orthorhombic La₃AsN₂ [Pmmn, #59] | DFT-r2SCAN | B_0 66 GPa
trigonal ZnGeTeO₆ [P312, #149] | r2SCAN+rVV10 | B_0 160 GPa
tetragonal Ag₂InAlTe₄ [I4̄, #82] | DFT-r2SCAN | B_0 44 GPa
tetragonal LuYRh₈B₈ [P4̄m2, #115] | DFT-r2SCAN | crystallographic density D_x 9.39 g/cm^3 | energy relative to competing phases 24 meV per atom | atomisation energy per atom 6.27 eV atom⁻¹ | DOS at the Fermi level 0.45 per eV per atom
monoclinic Hf₅TaC₆ [C2/m, #12] | DFT-r2SCAN | shear modulus 211 GPa | Young's modulus of elasticity 498 GPa
monoclinic Zn₂O(SO₄) [C2/m, #12], (101̄) face | r2SCAN+rVV10 | surface energy per unit area 0.6 J m-2
orthorhombic SrZr₂N₃ [Pnma, #62] | DFT-r2SCAN | crystallographic density D_x 6.26 g/cm^3 | energy relative to competing phases 178 meV per atom | atomisation energy per atom 6.11 eV atom⁻¹ | DOS at the Fermi level 0.20 per eV per atom
tetragonal Ag₂BeSnS₄(110) surface [I4̄2m, #121] | DFT-r2SCAN | surface energy per unit area 0.5 J m-2